Calculated properties

TiRuP (space group P-62m) by TASK (remark: not checked against measurements; the lattice has imaginary phonons at 295 K in one or more functionals) => ρ₀λ product along a (constant mean free path approximation) 27.9 ×10⁻¹⁶ Ω m², (ρ₀λ)_c, constant mean free path 8.05 ×10⁻¹⁶ Ω m², direction-averaged ρ₀λ product (constant mean free path approximation) 15.3 ×10⁻¹⁶ Ω m²
LiIr3 (space group Imm2) by hybrid DFT (HSE06) (remark: not checked against measurements) => ρ₀λ product along a (constant mean free path approximation) 5.59 ×10⁻¹⁶ Ω m², resistivity–mean free path product for transport along b, constant-λ approximation 11.4 ×10⁻¹⁶ Ω m², (ρ₀λ)_c, constant mean free path 8.93 ×10⁻¹⁶ Ω m², direction-averaged ρ₀λ product (constant mean free path approximation) 7.93 ×10⁻¹⁶ Ω m²